Calculated properties

We ran HSE06+D3 on InSiTe3 (space group P-31m) (+1% biaxial strain in the (0001) plane, other dimensions held) and found that its average distance from each atom to its closest neighbor is 2.569 Å, its shortest bond length from Te to its first coordination sphere is 2.509 Å and its maximum first-shell bond length around tellurium is 2.509 Å.
When Ba2CuNi3P8 (space group P-4m2) (-3.6% uniaxial strain along [110], other dimensions held) is calculated with r²SCAN, the average distance from each atom to its closest neighbor is 2.339 Å, the shortest bond length from Cu to its first coordination sphere is 2.261 Å and the maximum first-shell bond length around copper is 2.261 Å.
When Mg2Nb2Sc (space group I4/mmm) (on the lattice of Mg2Hf2Sc) is calculated with r²SCAN, the average distance from each atom to its closest neighbor is 3.109 Å and the average distance from the Nb site to its 12 nearest neighbors is 3.130 Å.
We ran HSE06 on ScAgCu2F8 (space group I-4) (+3.6% biaxial strain in the (001) plane, other dimensions held) and found that its average distance from each atom to its closest neighbor is 2.000 Å, its shortest bond length from Sc to its first coordination sphere is 2.130 Å and its maximum first-shell bond length around scandium is 2.286 Å.
We ran r²SCAN on NaCu3Se2 (space group R-3m) (on the lattice of NaCu3Te2) and found that its average distance from each atom to its closest neighbor is 2.629 Å and its average distance from the Se site to its 4 nearest neighbors is 2.613 Å.
We ran r2SCAN+D3(BJ) on Ti3PtS6Se2 (space group P3m1) (on the lattice of Sn3PtS6Se2) and found that its average distance from each atom to its closest neighbor is 2.483 Å and its average distance from the Ti site to its 6 nearest neighbors is 2.502 Å.
We ran HSE06 on CuGaSiTe4 (space group I-4) (on the lattice of CuInSiTe4) and found that its average distance from each atom to its closest neighbor is 2.577 Å and its average distance from the Ga site to its 4 nearest neighbors is 2.678 Å.
When Sn3PtS7Te (space group R3m) (+3% uniaxial strain along [0001], other dimensions held) is calculated with HSE06, the average distance from each atom to its closest neighbor is 2.502 Å, the shortest bond length from Sn to its first coordination sphere is 2.578 Å and the maximum first-shell bond length around tin is 2.862 Å.
When Ti5Cr3 (space group P4/mmm) (on the lattice of V5Cr3) is calculated with r²SCAN, the average distance from each atom to its closest neighbor is 2.454 Å and the average distance from the Ti site to its first coordination shell is 2.693 Å.
When Ca2LaNaSe4 (space group Cmmm) (on the lattice of Ca2LaAgSe4) is calculated with HSE06, the average distance from each atom to its closest neighbor is 2.976 Å and the average distance from the Na site to its 6 nearest neighbors is 2.997 Å.
We ran PBEsol on CdAuF5 (space group P-1) (on the lattice of CaAuF5) and found that its average distance from each atom to its closest neighbor is 1.992 Å and its average distance from the Cd site to its 6 nearest neighbors is 2.250 Å.
We ran PBEsol on Rh4Ru (space group R-3m) (on the lattice of Rh4Ni) and found that its average distance from each atom to its closest neighbor is 2.610 Å and its average distance from the Ru site to its 12 nearest neighbors is 2.629 Å.
When W2MoSe6 (space group P-6m2) (+1.5% biaxial strain in the (0001) plane, other dimensions held) is calculated with HSE06+D3, the average distance from each atom to its closest neighbor is 2.522 Å, the shortest bond length from W to its first coordination sphere is 2.525 Å and the maximum first-shell bond length around tungsten is 2.525 Å.
We ran r²SCAN on AgZnBi (space group C2/m) (+2.4% biaxial strain in the (010) plane, other dimensions held) and found that its average distance from each atom to its closest neighbor is 2.773 Å, its shortest bond length from Bi to its first coordination sphere is 2.884 Å and its maximum first-shell bond length around bismuth is 4.056 Å.
When stannite Cu2HgGeS4 (space group I-42m) (+2% uniaxial strain along [100], other dimensions held) is calculated with HSE06, the average distance from each atom to its closest neighbor is 2.315 Å, the shortest bond length from Cu to its first coordination sphere is 2.346 Å and the maximum first-shell bond length around copper is 2.349 Å.
When BaSi2 (space group P4332) (+1.5% biaxial strain in the (001) plane, other dimensions held) is calculated with r²SCAN, the average distance from each atom to its closest neighbor is 2.784 Å, the shortest bond length from Si to its first coordination sphere is 2.472 Å and the maximum first-shell bond length around silicon is 2.479 Å.
We ran r2SCAN+rVV10 on SnGeP4Te8 (space group C2/m) (on the lattice of SnGeAs4Te8) and found that its average distance from each atom to its closest neighbor is 2.765 Å and its average distance from the P site to its 6 nearest neighbors is 2.885 Å.
We ran r²SCAN on HfNiGe2 (space group Pmn2_1) (+3% biaxial strain in the (100) plane, other dimensions held) and found that its average distance from each atom to its closest neighbor is 2.477 Å, its shortest bond length from Ge to its first coordination sphere is 2.379 Å and its maximum first-shell bond length around germanium is 3.239 Å.
We ran r2SCAN+D3(BJ) on Hf2ZrSn2S10 (space group P-3m1) (on the lattice of Hf2ZrSn2Se10) and found that its average distance from each atom to its closest neighbor is 2.592 Å and its average distance from the S site to its 3 nearest neighbors is 2.592 Å.
We ran HSE06 on CsAgPdSe2 (space group Imm2) (on the lattice of CsKPdSe2) and found that its average distance from each atom to its closest neighbor is 2.750 Å and its average distance from the Ag site to its 17 nearest neighbors is 3.946 Å.
We ran HSE06 on Cs2Cu2ZrTe4 (space group C222) (-2.25% biaxial strain in the (001) plane, other dimensions held) and found that its average distance from each atom to its closest neighbor is 2.931 Å, its shortest bond length from Zr to its first coordination sphere is 2.717 Å and its maximum first-shell bond length around zirconium is 2.717 Å.
When LaVO3 (space group Imma) (on the lattice of LaCrO3) is calculated with r²SCAN, the average distance from each atom to its closest neighbor is 2.054 Å and the average distance from the V site to its 6 nearest neighbors is 1.973 Å.
We ran r²SCAN on PtZnPb2O6 (space group R3) (on the lattice of PtNiPb2O6) and found that its average distance from each atom to its closest neighbor is 2.076 Å and its average distance from the Zn site to its 6 nearest neighbors is 2.113 Å.
When Np2Te5 (space group P4_2/nmc) (+1.5% uniaxial strain along [110], other dimensions held) is calculated with PBEsol, the average distance from each atom to its closest neighbor is 3.008 Å, the shortest bond length from Te to its first coordination sphere is 2.915 Å and the maximum first-shell bond length around tellurium is 3.400 Å.